{"compound": "NaAlCrF6", "space_group": "C2/c", "method": "r2SCAN+U", "remark": "the magnetic order is undecided", "maximum local moment m_max [Bohr magnetons]": 3.16, "magnetisation μ_0M [T]": 0.42, "energy of the lowest non-ferromagnetic order relative to the ferromagnetic state [meV per magnetic atom]": 0.0}
{"compound": "triclinic Na2Fe2Cl9", "space_group": "P-1, #2", "method": "r2SCAN+rVV10", "maximum local moment m_max [Bohr magnetons]": 3.74, "magnetisation μ_0M [T]": 0.00, "energy of the lowest non-ferromagnetic order relative to the ferromagnetic state [meV per magnetic atom]": -3}
{"compound": "orthorhombic RbCu2F7", "space_group": "Cmmm, #65", "method": "DFT (r2SCAN)", "maximum local moment m_max [Bohr magnetons]": 1.09, "magnetisation μ_0M [T]": 0.00, "energy of the lowest non-ferromagnetic order relative to the ferromagnetic state [meV per magnetic atom]": -302}
{"compound": "rhombohedral CdCoF6", "space_group": "R-3, #148", "method": "r2SCAN+U", "remark": "the magnetic order is undecided", "maximum local moment m_max [Bohr magnetons]": 0.91, "magnetisation μ_0M [T]": 0.00, "energy of the lowest non-ferromagnetic order relative to the ferromagnetic state [meV per magnetic atom]": 0.0}
{"compound": "tetragonal K2MnPdCl6", "space_group": "P4/m, #83", "method": "r2SCAN+U", "maximum local moment m_max [Bohr magnetons]": 4.38, "magnetisation μ_0M [T]": 0.00, "energy of the lowest non-ferromagnetic order relative to the ferromagnetic state [meV per magnetic atom]": -65}
{"compound": "cubic RbMnBr3 (rubidium manganese bromide)", "space_group": "Pm-3m, #221", "experiment": "RbMnBr3 (CsNiCl3 type, P63/mmc): ordered moment = 3.6 μB (for Mn, extrapolated to 0 K, neutron diffraction)", "method": "r2SCAN+U+rVV10", "maximum local moment m_max [Bohr magnetons]": 4.51, "magnetisation μ_0M [T]": 0.00, "energy of the lowest non-ferromagnetic order relative to the ferromagnetic state [meV per magnetic atom]": -37}
{"compound": "orthorhombic Cr2F7", "space_group": "Imma, #74", "method": "r2SCAN+U", "maximum local moment m_max [Bohr magnetons]": 2.40, "magnetisation μ_0M [T]": 0.00, "energy of the lowest non-ferromagnetic order relative to the ferromagnetic state [meV per magnetic atom]": -5}
{"compound": "triclinic Ba11Gd4O17", "space_group": "P-1, #2", "method": "DFT (r2SCAN)", "maximum local moment m_max [Bohr magnetons]": 6.86, "magnetisation μ_0M [T]": 0.00, "energy of the lowest non-ferromagnetic order relative to the ferromagnetic state [meV per magnetic atom]": -2}
{"compound": "SrCaFe2O6", "space_group": "R32", "method": "DFT (r2SCAN)", "maximum local moment m_max [Bohr magnetons]": 3.16, "magnetisation μ_0M [T]": 0.83, "Fermi-level spin polarization magnitude [%]": 3, "energy of the lowest non-ferromagnetic order relative to the ferromagnetic state [meV per magnetic atom]": 11}
{"compound": "Tb3TiBi5", "space_group": "Pbcm", "method": "r2SCAN+rVV10", "remark": "4f moments left out; the magnetic order is undecided", "maximum local moment m_max [Bohr magnetons]": 0.80, "magnetisation μ_0M [T]": 0.05, "Fermi-level spin polarization magnitude [%]": 21, "energy of the lowest non-ferromagnetic order relative to the ferromagnetic state [meV per magnetic atom]": 0.0}
{"compound": "hexagonal HgNiO2", "space_group": "P6_3/mmc, #194", "method": "r2SCAN+rVV10", "maximum local moment m_max [Bohr magnetons]": 1.59, "magnetisation μ_0M [T]": 0.00, "energy of the lowest non-ferromagnetic order relative to the ferromagnetic state [meV per magnetic atom]": -37.5}
{"compound": "rhombohedral Lu7U2N10", "space_group": "R-3m, #166", "method": "DFT (r2SCAN)", "remark": "the magnetic order is undecided", "maximum local moment m_max [Bohr magnetons]": 0.96, "magnetisation μ_0M [T]": 0.11, "Fermi-level spin polarization magnitude [%]": 63, "energy of the lowest non-ferromagnetic order relative to the ferromagnetic state [meV per magnetic atom]": 1}
{"compound": "rhombohedral GdBiO3", "space_group": "R-3, #148", "method": "DFT (r2SCAN)", "maximum local moment m_max [Bohr magnetons]": 6.85, "magnetisation μ_0M [T]": 0.00, "energy of the lowest non-ferromagnetic order relative to the ferromagnetic state [meV per magnetic atom]": -3}
{"compound": "CsAg2F5", "space_group": "I41md", "method": "r2SCAN+rVV10", "maximum local moment m_max [Bohr magnetons]": 0.45, "magnetisation μ_0M [T]": 0.00, "energy of the lowest non-ferromagnetic order relative to the ferromagnetic state [meV per magnetic atom]": -37}
{"compound": "tetragonal KVMoF6", "space_group": "P4mm, #99", "method": "r2SCAN+U+rVV10", "maximum local moment m_max [Bohr magnetons]": 2.23, "magnetisation μ_0M [T]": 0.00, "energy of the lowest non-ferromagnetic order relative to the ferromagnetic state [meV per magnetic atom]": -53.3}
{"compound": "monoclinic Li10Mn2O7", "space_group": "C2, #5", "method": "DFT-PBE", "maximum local moment m_max [Bohr magnetons]": 3.84, "magnetisation μ_0M [T]": 0.64}